First-principles data

Calculations on H_i near Al2O3/In-terminated InP(001) (1.5 Å into the InP from interface 2, the lower cation-terminated (001) face of InP against Al2O3, bonded to 1 P at charge +1, bonded to 2 In at charge -1) with HSE06 (remark: one site in one model; one charge is only metastable; this method missed its lab check; includes rebonding) yield a vertical CTL from q = -1 to q = 0 with respect to the InP VBM of -0.10 eV, a structural relaxation energy after vertical charging, q = -1 to q = 0 of 1.66 eV and a configuration coordinate displacement ΔQ for the 0/-1 transition of 16.1 amu^½ Å. With HSE06, we obtain for a P-site vacancy close to the HfO2/InP(001) interface (In-terminated substrate) (2.0 Å into the InP from interface 2, the lower cation-terminated (001) face of InP against HfO2, at a site bonded to 4 In) (remark: one site in one model; includes a wider rearrangement of the stack; this method missed its lab check; includes rebonding) a vertical CTL from q = +1 to q = 0 with respect to the InP VBM of 1.74 eV, a structural relaxation energy after vertical charging, q = +1 to q = 0 of 0.58 eV, a vertical CTL from q = 0 to q = +1 with respect to the InP VBM of 0.55 eV, a structural relaxation energy after vertical charging, q = 0 to q = +1 of 0.60 eV and a configuration coordinate displacement ΔQ for the +1/0 transition of 12.7 amu^½ Å.